Computed values

Formula  Space group  Method  Result
ZnPd₃La₂Ge₄  P4̄m2  DFT (r2SCAN)  interband ε2 (0.5 eV) 55; interband ε2 (0.75 eV) 33; interband ε2 (1 eV) 25; interband ε2 (1.25 eV) 18; interband ε2 (1.5 eV) 14; interband ε2 (2 eV) 15
LiNaRb₂S₂  Ibam  r2SCAN+rVV10  hole mass (along c) 1.5 m_e; hole mass (along a) 1.6 m_e; hole mass (along b) 7.4 m_e
Ga₂PtNi₃  Cmmm  DFT (r2SCAN)  width of hyperbolic range 0.00 eV; mean interband ε2 from 800 to 2500 nm 45
Hf3NiAl2N  Fd-3m  DFT (r2SCAN)  mean Bader basin volume (Hf) 14.7 Å³; mean Bader basin volume (Ni) 22.9 Å³; mean Bader basin volume (Al) 13.1 Å³; mean Bader basin volume (N) 11.5 Å³
Ta₂Zn₂O₇  C2/c  r2SCAN shifted to the HSE06 gap  refractive index at 589 nm (perpendicular to the bc plane) 1.92; refractive index at 589 nm (along c) 1.94; refractive index at 589 nm (along b) 1.99
In₂Ba₃O₄S₂  I4/mmm  DFT (r2SCAN)  nearest neighbours (In–O) 2.19 Å; nearest neighbours (In–S) 2.48 Å; nearest neighbours (Ba–O) 2.80 Å
Ta4WMn  P4/mmm  DFT (r2SCAN)  electrons per atom (filled shells, Ta 5d) 4.0; band centre from the Fermi level (filled shells, Ta 5d) -2.13 eV; electrons per atom (filled shells, W 5d) 5.1; band centre from the Fermi level (filled shells, W 5d) -2.11 eV; electrons per atom (filled shells, Mn 3d) 5.9; band centre from the Fermi level (filled shells, Mn 3d) -1.63 eV
Ga₂PdNi₃La₂  P3m1  DFT (r2SCAN)  absorption of a small sphere in water (400 to 700 nm) 20 μm²/μm³; absorption of a small sphere in water (700 to 1350 nm) 6.9 μm²/μm³
In₂Sr  Imma  DFT (r2SCAN)  mean interband ε2 from 800 to 2500 nm 28
ZrNF  R3̄m  DFT (r2SCAN)  electron mass (in the ab plane) 0.59 m_e
Mg6FeO8  Fm-3m  r2SCAN+U  elastic constant (C11) 280 GPa; elastic constant (C12) 89.7 GPa; elastic constant (C44) 125 GPa
Na3BiHg2O6  C2/m  DFT (r2SCAN)  electron density of states mass 0.30 m_e; effective density of conduction states at 300 K 4.1e+18 per cm³; distance to the next conduction band 2.82 eV; hole mass 3.1 m_e; hole density of states mass 6.8 m_e; effective density of valence states at 300 K 4.4e+20 per cm³